Computed values

PBEsol predicts that Al3PO7 (space group R3m) has a cell volume per atom of 10.2 Å^3/atom.